crystal, symmetry, method, remark, result
CaP, P-62m, r2SCAN + SOC, "The undoped crystal's own electrons and holes change the coefficient by 10 μV/K or more up to 10¹⁸ per cm³ at 600 K and up to 10¹⁹ at 900 K, and the second set's often at heavier doping and lower temperature too. Those values, of which some even have their sign reversed, hang on the gap, and on giving electrons and holes the same relaxation time. r2SCAN usually makes a gap too narrow. HSE06 gives these bands a gap of 0.97 eV", undoped carriers of each sign (300 K) 1.7e+14 per cm³; undoped carriers of each sign (600 K) 1.9e+17 per cm³; undoped carriers of each sign (900 K) 2.9e+18 per cm³
half-Heusler VRuSb, -, r2SCAN + SOC, "The undoped crystal's own electrons and holes change the coefficient by 10 μV/K or more up to 10¹⁹ per cm³ at 600 K and up to 10²⁰ at 900 K, and the second set's often at heavier doping and lower temperature too. Those values, of which some even have their sign reversed, hang on the gap, and on giving electrons and holes the same relaxation time. HSE06 gives these bands a gap of 1.05 eV", undoped carriers of each sign (300 K) 1.5e+16 per cm³; undoped carriers of each sign (600 K) 3.2e+18 per cm³; undoped carriers of each sign (900 K) 3e+19 per cm³
Cu2Ga2TeSe3, C2, r2SCAN + SOC, "The undoped crystal's own electrons and holes change the coefficient by 10 μV/K or more up to 10¹⁸ per cm³ at 600 K and up to 10¹⁹ at 900 K, and the second set's often at heavier doping and lower temperature too. Those values, of which some even have their sign reversed, hang on the gap, and on giving electrons and holes the same relaxation time. r2SCAN usually makes a gap too narrow. HSE06 gives these bands a gap of 1.22 eV", undoped carriers of each sign (300 K) 1.3e+14 per cm³; undoped carriers of each sign (600 K) 7.3e+16 per cm³; undoped carriers of each sign (900 K) 8.8e+17 per cm³
SrCa4Te5, I4/mmm, r2SCAN + SOC, -, undoped carriers of each sign (900 K) 2.1e+15 per cm³
Ba2Cu2HfSe5, C2/m, HSE06 + SOC, -, undoped carriers of each sign (600 K) 5.7e+16 per cm³; undoped carriers of each sign (900 K) 1.2e+18 per cm³
skutterudite RhSb3, -, HSE06 + SOC, -, undoped carriers of each sign (300 K) 1.6e+17 per cm³; undoped carriers of each sign (600 K) 2.5e+18 per cm³; undoped carriers of each sign (900 K) 9.4e+18 per cm³
Zr2Pt2InSb, I-42d, r2SCAN + SOC, "The undoped crystal's own electrons and holes change the coefficient by 10 μV/K or more up to 10¹⁹ per cm³ at 900 K, and the second set's often at heavier doping and lower temperature too. Those values hang on the gap, and on giving electrons and holes the same relaxation time. HSE06 gives these bands a gap of 1.16 eV", undoped carriers of each sign (600 K) 1.7e+16 per cm³; undoped carriers of each sign (900 K) 7.8e+17 per cm³
Ag2BeSnS4, I-4, r2SCAN + SOC, -, undoped carriers of each sign (900 K) 1.7e+16 per cm³
Ba3In2O5Te, P4/mmm, HSE06 + SOC, -, undoped carriers of each sign (300 K) 3.1e+15 per cm³; undoped carriers of each sign (600 K) 4.6e+17 per cm³; undoped carriers of each sign (900 K) 3.3e+18 per cm³
ThGeTe, I4/mmm, r2SCAN + SOC, "The undoped crystal's own electrons and holes change the coefficient by 10 μV/K or more up to 10²⁰ per cm³ at 300 K, up to 10²¹ at 600 K and up to 10²¹ at 900 K, and the second set's often at heavier doping and lower temperature too. Those values, of which some even have their sign reversed, hang on the overlap, and on giving electrons and holes the same relaxation time. r2SCAN can close a real gap. HSE06 gives these bands no gap", undoped carriers of each sign (300 K) 3.7e+20 per cm³; undoped carriers of each sign (600 K) 4.6e+20 per cm³; undoped carriers of each sign (900 K) 5.7e+20 per cm³
Zn8TeSe7, F-43m, r2SCAN + SOC, -, undoped carriers of each sign (900 K) 3e+15 per cm³
HgCd3Te4, I-42m, r2SCAN + SOC, "The undoped crystal's own electrons and holes change the coefficient by 10 μV/K or more up to 10¹⁸ per cm³ at 600 K and up to 10¹⁹ at 900 K, and the second set's often at heavier doping and lower temperature too. Those values hang on the gap, and on giving electrons and holes the same relaxation time. r2SCAN usually makes a gap too narrow. HSE06 gives these bands a gap of 0.87 eV", undoped carriers of each sign (300 K) 1e+14 per cm³; undoped carriers of each sign (600 K) 5e+16 per cm³; undoped carriers of each sign (900 K) 5.4e+17 per cm³
cubic SrGeO3, -, r2SCAN + SOC, "The undoped crystal's own electrons and holes change the coefficient by 10 μV/K or more up to 10¹⁹ per cm³ at 900 K, and the second set's often at heavier doping and lower temperature too. Those values hang on the gap, and on giving electrons and holes the same relaxation time. r2SCAN usually makes a gap too narrow. HSE06 gives these bands a gap of 2.01 eV", undoped carriers of each sign (600 K) 6.7e+15 per cm³; undoped carriers of each sign (900 K) 2.7e+17 per cm³
RbAuTe, Pmma, r2SCAN + SOC, "The undoped crystal's own electrons and holes change the coefficient by 10 μV/K or more up to 10¹⁸ per cm³ at 900 K, and the second set's often at heavier doping and lower temperature too. Those values hang on the gap, and on giving electrons and holes the same relaxation time. r2SCAN usually makes a gap too narrow. HSE06 gives these bands a gap of 1.40 eV", undoped carriers of each sign (600 K) 1.7e+15 per cm³; undoped carriers of each sign (900 K) 1e+17 per cm³
MoSi2-type OsAl2, -, HSE06 + SOC, -, undoped carriers of each sign (600 K) 3.4e+15 per cm³; undoped carriers of each sign (900 K) 2.1e+17 per cm³
AuSnAs, C2, r2SCAN + SOC, "The undoped crystal's own electrons and holes change the coefficient by 10 μV/K or more up to 10¹⁹ per cm³ at 300 K, up to 10²⁰ at 600 K and up to 10²⁰ at 900 K, and the second set's often at heavier doping and lower temperature too. Those values, of which some even have their sign reversed, hang on the gap, and on giving electrons and holes the same relaxation time. r2SCAN usually makes a gap too narrow. HSE06 gives these bands a gap of 0.14 eV", undoped carriers of each sign (300 K) 3.7e+18 per cm³; undoped carriers of each sign (600 K) 2e+19 per cm³; undoped carriers of each sign (900 K) 5.9e+19 per cm³